Calculated properties

CuGaS2 (space group Amm2) was studied in DFT (r2SCAN), where its energy relative to the I-42d order equals 99.55 meV/atom.
orthorhombic CuInSe₂ (copper indium selenide) (space group Pmn2₁) was studied in DFT (PBE), where its energy relative to the I-42d order equals 46.80 meV/atom.
Within PET-OMAD-S (machine-learned potential), AgInS2 (space group Aem2) is found to have an energy relative to the I-42d order of 37.44 meV/atom.
Within MACE-MPA-0+D3(BJ) (machine-learned potential), orthorhombic In₂PAs (space group Pmn2₁) is found to have an energy relative to the I-42d order of 5.878 meV/atom.